Crystal & System & Method & Remark & Result \\
\hline
pyridine adsorbed on bare monoclinic HfO2(-111) & not dissociated, surface concentration 0.76E14 cm-2 & RPBE-D3//r2SCAN+rVV10 & - & adsorption energy (negative if bound) -1.29 eV \\
SiF2 adsorption complex on OH-covered amorphous Al2O3, with 7.2 OH groups/nm² & not dissociated, surface concentration 0.90E14 cm-2 & ωB97M-V//r2SCAN+rVV10 & not checked against measurements; one small patch, and a learned potential made the glass; the surface is metastable, as it has a lower form; a bond of the surface opens & adsorption energy (negative if bound) -1.76 eV \\
HCl on 1 ML OH-capped Si(111) (one OH atop each top Si) & not dissociated, surface concentration 0.87E14 cm-2 & rev-vdW-DF2//r2SCAN+rVV10 & not checked against measurements; partly dissociated, with a bond stretched by over 18%; an idealized termination & adsorption energy (negative if bound) -0.54 eV \\
Ru(C2H5)Cp(CO)2 adsorbed on Ru(0001) precovered with 5.0 C2H5 per nm² & 1.59 nm² surface supercell & optB88-vdW//rev-vdW-DF2 & the same calculation in rev-vdW-DF2 missed its lab check on clean surfaces; the layer rearranges into a higher form than its reference, and a lower one may exist; the search may have missed a lower arrangement of the layer & adsorption energy (negative if bound) -1.37 eV \\
AlMe2Cl adsorbed on the bare Mo(110) surface & not dissociated, surface concentration 0.89E14 cm-2 & r2SCAN+rVV10 & this method missed its lab check; counts from the monomer, though the vapour can be largely dimers; at best metastable, as a reacted form is lower in r2SCAN+rVV10 & adsorption energy (negative if bound) -2.30 eV \\
CO2(ads) on Si-terminated MoSi2(112), tetragonal phase & - & r2SCAN+rVV10//rev-vdW-DF2 & the same calculation in rev-vdW-DF2 missed its lab check & adsorption energy (negative if bound) -0.92 eV; formation energy (against H2O(g), CH4(g) and H2(g)) 1.40 eV \\
AlH2Cl on Al/Ni-terminated NiAl(110) & - & optB88-vdW//rev-vdW-DF2 & the same calculation in rev-vdW-DF2 missed its lab check & adsorption energy (negative if bound) -1.88 eV; formation energy (against Al(s), HCl(g) and H2(g)) -2.27 eV \\
TaCl5 adsorbed at the bare (010) face of β-Ga2O3 & not dissociated, surface concentration 0.73E14 cm-2 & RPBE-D3//r2SCAN+rVV10 & not checked against measurements; partly dissociated, with a bond stretched by over 18%; the surface is metastable, as it has a lower form; at best metastable, as a reacted form is lower in r2SCAN+rVV10 & adsorption energy (negative if bound) -2.82 eV \\